DFT results

compound	symmetry	system	functional	result
wurtzite-derived Mg₂PN₃	-	n-type carriers	PBEsol on HSE06 bands	μ_drift (300 K) 170 cm²/(V s); weighted mobility (T = 300 K) 43 cm²/(V s); diffusivity at room temperature 4.4 cm²/s; momentum scattering time (300 K) 39 fs; acoustic-phonon resistivity share ρac/ρ to the nearest 5% 35
ordered Sc₀.₅Al₀.₅N	Pmc2₁	free holes	PBEsol on HSE06 bands	drift mobility μa along a at room temperature 21 cm²/(V s); μ_drift (∥ b, 300 K) 34 cm²/(V s); drift mobility μc along c at room temperature 25 cm²/(V s)